Simulation summary

| Formula | Symmetry | Case | Method | Remark | Result |
|---|---|---|---|---|---|
| IrCo2Ga intermetallic | F-43m, no. 216 | - | DFT-HSE06 | - | density of states within about 0.4 eV of the Fermi level 0.362 states/eV per atom; spin polarisation near the Fermi level -38.36 %; largest spin moment on one atom 2.051 μB |
| sodium palladium oxide Na2PdO3 | C2/m, no. 12 | neutral Pd vacancy, 36-atom cell, from the pure elements | DFT-PBEsol | - | formation energy 5.65 eV |
| In2NP | Cm, no. 8 | Se on the P site (site 3 of 3), 1 in 9 | r²SCAN+D3(BJ)-ATM | - | substitution energy -0.45 eV |
| Hf4SiP | P4/mcc | - | DFT-PBEsol | - | density of states within about 0.4 eV of the Fermi level 0.399 states/eV per atom |
| LuY2Fe6Co3 intermetallic | R-3m, no. 166 | - | DFT-PBEsol | - | volume 14.2 Å³ per atom |
| Zn5MgS3Se3 | Cm, no. 8 | neutral S vacancy (next to 4 Zn), 36-atom cell, from the pure elements | PET-OMat-S (machine-learned potential) | - | formation energy 3.54 eV |
| Ir3Zn2 intermetallic | R-3m, no. 166 | (10-11) surface, 9.4 Å film | DFT-PBEsol | - | mean distance to the nearest neighbour 2.569 Å; distance between the film's outermost nuclei 8.732 Å; shortest distance between two atoms 2.534 Å |
| NiAuZn6 | P4/mmm | neutral O interstitial, 32-atom cell, from the pure elements | DFT-r2SCAN | doubtful: the cell's symmetry or starting geometry may have kept it from a lower structure | formation energy 0.23 eV |
| cesium palladium sulfide Cs2PdS2 | Cmc21, no. 36 | (010) surface, 12.5 Å film | DFT-HSE06 | - | calculated band gap 1.66 eV |
| MnB2TiO6 | R-3, no. 148 | Al on the B site, 25% Al | DFT-PBEsol | - | net spin moment of the cell 10 μB; largest spin moment on one atom 4.231 μB |
| BaBi5 intermetallic | Immm, no. 71 | (100) surface, 10.1 Å film | DFT-PBEsol | doubtful | density of states within about 0.2 eV of the Fermi level 0.640 states/eV per atom |
| lanthanum zinc oxide La3ZnO6 | Cmc21, no. 36 | Ga on the Zn site, 1 in 4 | PET-OMAD-S (machine-learned potential) | - | substitution energy -3.76 eV |
| KBiSTe | R3m | neutral Te vacancy, 28-atom cell | r²SCAN+D4 | - | calculated widest gap near the Fermi level 1.478 eV; calculated gap between filled and empty levels 1.478 eV |
| Y4AgIn intermetallic | P4/mmm, no. 123 | - | PET-OMat-S (machine-learned potential) | - | volume 28.2 Å³ per atom |
| Ti5TaCo4 intermetallic | P4/mmm, no. 123 | (110) surface, 4.2 Å film | DFT-r2SCAN | doubtful | calculated band gap 0.00 eV |
| W7Mo5 intermetallic | C2/m, no. 12 | (100) surface, 13.3 Å film | DFT-r2SCAN | - | calculated band gap 0.00 eV |